Computed values

According to r2SCAN+rVV10, Rb2Cu2ZrTe4 (#21) has an effective mass of holes in the b direction of 0.47 m_e, an a-axis hole effective mass of 1.2 m_e and a mh* along c of 1.3 m_e. At the r2SCAN+rVV10 level, C9H19O4PSi (#4) shows a hole effective mass at 6° from [101] of 8.7 m_e, an effective mass of holes in the b direction of 14 m_e and a hole effective mass at 2° from [10−1] of 21 m_e. At the r²SCAN level, CaBiGaO5 (C2/c) shows a hole effective mass at 12° from [101] of 2.0 m_e, a hole effective mass at 6° from [10−1] of 3.1 m_e and an effective mass of holes in the b direction of 5.3 m_e. According to r²SCAN, Ba(SeH)F (#38) has an effective mass of holes in the b direction of 0.39 m_e, a mh* along c of 2.3 m_e and an a-axis hole effective mass of 2.5 m_e. At the r²SCAN level, Cs2GaF5 (#123) shows a valence-band hole effective mass within the ab plane of 14 m_e and a mh* along c of 7.3 m_e. At the r²SCAN level, ordered PtSe0.25S0.75 (#115) shows a valence-band hole effective mass within the ab plane of 0.65 m_e and a mh* along c of 2.8 m_e. According to r²SCAN, LaTaON2 (Pmc21) has an a-axis hole effective mass of 1.3 m_e, a mh* along c of 3.0 m_e and an effective mass of holes in the b direction of 3.2 m_e. According to r2SCAN+rVV10, C9H14N2O2S2 (#2) has a hole effective mass at 8° from [1−10] of 27 m_e. According to r2SCAN+rVV10, Na2Pb3NpSe6 (#12) has a mh at 2° to [001] of 0.51 m_e, a hole effective mass at 2° from the normal to the bc plane of 1.4 m_e and an effective mass of holes in the b direction of 1.8 m_e. According to r2SCAN+U, BaSrFe4O8 (P-31m) has a valence-band hole effective mass within the ab plane of 6.7 m_e and a mh* along c of 3.0 m_e. According to r²SCAN, Rb2PbZr3O8 (#160) has a valence-band hole effective mass within the ab plane of 6.8 m_e and a mh* along c of 1.6 m_e. According to r²SCAN, calcite-type SrCO3 has a valence-band hole effective mass within the ab plane of 2.9 m_e and a mh* along c of 6.4 m_e.